Simulation summary

* Pt1 Rh1 V1 Zn1 [P4mm]: DFT-r2SCAN mean spins with what they induce (V) 1.09 μB
* C16H15NO3S2 [P-1]: r²SCAN+rVV10 nearest neighbours (H–N) 1.03 Å, nearest neighbours (C–H) 1.08 Å, nearest neighbours (C–C) 1.36 Å, nearest neighbours (C–O) 1.36 Å, nearest neighbours (O–S) 1.44 Å, nearest neighbours (C–S) 1.71 Å
* Nb1 O4 V1 [I41md]: DFT-HSE06 sizes of the largest moments within atomic spheres (V) 1.53 μB
* Br8 Cd1 Cs3 Rb3 [R-3m]: r²SCAN+rVV10 electron mass (in the ab plane) 0.53 m_e, electron mass (along c) 0.54 m_e
* Cu3 S1 Se1 [P63mc]: DFT-r2SCAN resistivity times mean free path along worst axis 19.5 ×10⁻¹⁶ Ω m²
* In6 Mg5 Sc1 [Immm]: DFT-r2SCAN width of hyperbolic range 0.00 eV, mean interband ε2 from 800 to 2500 nm 55
* P3 Re1 [Pnma]: DFT-r2SCAN electrons per atom (filled shells, Re 5d) 6.2, band centre from the valence band top (filled shells, Re 5d) -3.11 eV, electrons per atom (filled shells, P 3p) 3.4, band centre from the valence band top (filled shells, P 3p) -5.12 eV
* Au1 Bi1 K1 Na1 [P21/m]: r²SCAN+rVV10 volume 29.8 Å³ per atom
* Na1 O6 Pa1 Sc2 [R3]: DFT-r2SCAN electron density of states mass 31 m_e, effective density of conduction states at 300 K 4.4e+21 per cm³, distance to the next conduction band 0.40 eV, hole mass 4.1 m_e, hole density of states mass 11 m_e, effective density of valence states at 300 K 9.1e+20 per cm³
* Ca1 Cu1 Ge2 Mn1 [I-4m2]: r²SCAN + spin-orbit coupling magnetic anisotropy constant -0.24 MJ/m³, magnetic anisotropy energy -0.14 meV per magnetic atom
* Au1 Ta2 W1 [Cmmm]: DFT-r2SCAN colour CIELAB (L*) 81, colour CIELAB (a*) -1, colour CIELAB (b*) 5, colour CIELAB (C*) 5
* Nb1 V1 W6 [P4/mmm]: DFT-r2SCAN shear modulus 126 GPa, Young's modulus 329 GPa, Poisson ratio 0.31, density 16.4 g/cm³, hydrostatic bulk modulus 286 GPa, universal anisotropy index 0.13
* LiCrCl4 [Imma]: r²SCAN+U nearest neighbours (Cr–Cl) 2.33 Å, nearest neighbours (Li–Cl) 2.50 Å
* Cr3 Ga1 Se8 V1 [R3m]: DFT-r2SCAN quadrupole coupling size (Cr) 3.39 MHz, highest NQR line (Cr) 1.89 MHz, field gradient Vzz (V) 1.86 ×10²¹ V/m², field gradient's asymmetry (V) 0.00, quadrupole coupling size (V) 2.33 MHz, highest NQR line (V) 0.500 MHz
* Cu1 Hf2 Zn1 [Amm2]: DFT-r2SCAN quadrupole coupling size (Zn) 21.9 MHz, highest NQR line (Zn) 6.57 MHz
* Al2 Ca3 Zn4 [C2/m]: DFT-r2SCAN bulk modulus 49 GPa
* Ru7 V3 [Immm]: DFT-r2SCAN permittivity at 633 nm (ε1) -1.5, permittivity at 633 nm (ε2) 56
* Zn2SnSiAs4 [I-4], 119Sn Mössbauer spectrum: DFT-r2SCAN isomer shift against CaSnO3 or SnO2 (Sn) 1.81 mm/s, quadrupole splitting (Sn) 0.07 mm/s, field gradient Vzz (Sn) -0.87 ×10²¹ V/m², field gradient's asymmetry (Sn) 0.00
* BiFe2SnO6 [P1]: r²SCAN+U hole mass (at 3° from [101]) 5.9 m_e, hole mass (at 18° from [11−1]) 14 m_e
* Ca2 Te3 Y1 [Immm]: r²SCAN+rVV10 interband ε2 (3 eV) 2.8, interband ε2 (5 eV) 8.3
* S1 Ta2 [Pbcm]: DFT-r2SCAN plasma frequency 1.61 eV, rms Fermi velocity 2.34 ×10⁵ m/s, resistivity times mean free path 47.9 ×10⁻¹⁶ Ω m², lowest plasma frequency 1.32 eV, highest plasma frequency 1.94 eV, resistivity times mean free path along best axis 36.2 ×10⁻¹⁶ Ω m²
* Mo1 Rb2 S3 [P-1]: r²SCAN+rVV10 field gradient Vzz (Mo) -5.60 ×10²¹ V/m², field gradient's asymmetry (Mo) 0.40, quadrupole coupling size (Mo) 2.98 MHz, highest NQR line (Mo) 0.868 MHz
* La1 Ru2 Sn2 [I4/mmm]: DFT-r2SCAN mean Bader basin volume (La) 23.2 Å³, mean Bader basin volume (Ru) 21.8 Å³, mean Bader basin volume (Sn) 22.4 Å³
* F2 In2 O5 Ra3 [I4/mmm]: r²SCAN + spin-orbit coupling valence spin splitting 0.00 meV, valence spin splitting coefficient α 0.00 eV Å, conduction spin splitting 0.00 meV, conduction spin splitting coefficient α 0.00 eV Å
* CrNi2Pt [P4/mmm]: DFT-r2SCAN net magnetic moment 0.55 μB per atom
* Co1 Ni1 Sc1 Sn1 [F-43m]: DFT-r2SCAN permittivity at 633 nm (ε1) 5.0, permittivity at 633 nm (ε2) 29
* Au3 Cr2 Pd4 [C2/m]: DFT-r2SCAN electrons per atom (filled shells, Cr 3d) 4.9, band centre from the Fermi level (filled shells, Cr 3d) -1.60 eV, electrons per atom (filled shells, Pd 4d) 9.4, band centre from the Fermi level (filled shells, Pd 4d) -2.52 eV, electrons per atom (filled shells, Au 5d) 9.7, band centre from the Fermi level (filled shells, Au 5d) -4.47 eV
* Al1 Fe6 V1 [P4/mmm]: DFT-r2SCAN interband ε2 (0.5 eV) 46, interband ε2 (0.75 eV) 52, interband ε2 (1 eV) 53, interband ε2 (1.25 eV) 36, interband ε2 (1.5 eV) 26, interband ε2 (2 eV) 21
* F6 Fe1 Mg1 Tl2 [Immm]: r²SCAN+U net magnetic moment 0.00 μB per atom
* Sr2MgPd4Ga3 [P-4m2]: DFT-r2SCAN formation energy -0.73 eV per atom
* H7 Na1 O16 S4 [P1]: r²SCAN+rVV10 nearest neighbours (H–O) 0.99 Å, nearest neighbours (S–O) 1.43 Å, nearest neighbours (Na–O) 2.27 Å
* NaFe3(SO4)2(OH)6 [C2]: r²SCAN+U net magnetic moment 0.00 μB per atom